First-principles data

Formula  Symmetry  Case  Method  Remark  Result
TiPtAuLi  I-4m2, #119  keeping the TiPtAuCu lattice  PBEsol  -  Fermi-surface average of v_F 2.189 10⁵ m/s; unscreened plasma energy averaged over polarisation directions 2.006 eV; free-carrier plasma energy in the ab plane 2.255 eV; unscreened plasma frequency along c 1.379 eV; (ρλ)_avg over directions 48.23 10⁻¹⁶ Ω m²; resistivity–mean free path product in the basal plane 40.54 10⁻¹⁶ Ω m²
ordered W0.5Mo0.5Al  Pmmm, #47  -  optB88-vdW  doubtful  Fermi-surface average of v_F 5.717 10⁵ m/s
MgSc2In  Pmmm, #47  -  r2SCAN  doubtful  Fermi-surface average of v_F 2.492 10⁵ m/s
AgZn3  I4/mmm, #139  keeping the PdZn3 lattice  r2SCAN+SOC  doubtful  Fermi-surface average of v_F 12.15 10⁵ m/s
WCu2Ni  Pmmm, #47  -  r2SCAN  doubtful  Fermi-surface average of v_F 3.633 10⁵ m/s
TaAu  P21/m, #11  keeping the VAu lattice  BEEF-vdW  -  Fermi-surface average of v_F 5.301 10⁵ m/s
RhPtZnCd  Pmmm, #47  -  BLYP  doubtful  Fermi-surface average of v_F 5.298 10⁵ m/s
Ba3Ca  Fm-3m  -  MS2  doubtful  Fermi-surface average of v_F 1.957 10⁵ m/s
BaNa2Y  P4/mmm, #123  -  r2SCAN+SOC  doubtful  Fermi-surface average of v_F 2.293 10⁵ m/s
CGSe (CuGaSe2)  P3m1, #156  -  PBEsol  doubtful  Fermi-surface average of v_F 2.710 10⁵ m/s
ordered HfZn0.5Cd0.5  P4/mmm, #123  -  SCAN  -  Fermi-surface average of v_F 4.009 10⁵ m/s
ScInSnAl  Pmmm, #47  -  LDA  doubtful  Fermi-surface average of v_F 5.905 10⁵ m/s
Zn3Al  P-6m2, #187  -  HISS  doubtful  Fermi-surface average of v_F 11.17 10⁵ m/s
InSn  P4/mmm  -  r2SCAN  doubtful  Fermi-surface average of v_F 10.82 10⁵ m/s
Ni2AuZn  Cmmm  -  vdW-DF3-opt2  doubtful  Fermi-surface average of v_F 3.299 10⁵ m/s
BaPt3  R-3m, #166  -  r2SCAN  doubtful  Fermi-surface average of v_F 6.012 10⁵ m/s
NiCu2Zn  P4/mmm, #123  -  WC  doubtful  Fermi-surface average of v_F 6.343 10⁵ m/s
HfTiMoAu  P4mm, #99  -  PBEsol  -  Fermi-surface average of v_F 3.857 10⁵ m/s; arithmetic mean of the Voigt and Reuss shear moduli 51.05 GPa; VRH Young's modulus 139.1 GPa; C11 256.7 GPa; C12 130.8 GPa; C13 129.2 GPa
La2InGe  P4/mmm, #123  -  PBEsol  doubtful  Fermi-surface average of v_F 3.461 10⁵ m/s
Sr2RhGa  R3m, #160  -  HSE06  doubtful  Fermi-surface average of v_F 5.075 10⁵ m/s
lanthanum(II) bromide (LaBr2)  R3m, #160  +2.4% isotropic strain within the (0001) plane  r2SCAN+D4  -  Fermi-surface average of v_F 0.968 10⁵ m/s; strain energy per atom 7.136 meV atom⁻¹; direction-averaged in-plane stress σ_ip (positive for tension) 1.315 GPa
TaSi  Cmcm, #63  -  MS-B86bl  doubtful  Fermi-surface average of v_F 5.635 10⁵ m/s
CuP  Cmcm  on the lattice of RuP  HSE12s+SOC  doubtful  Fermi-surface average of v_F 7.985 10⁵ m/s
L12 Ni3Ge  -  -1.5% isotropic strain within the (111) plane  rSCAN  -  Fermi-surface average of v_F 1.564 10⁵ m/s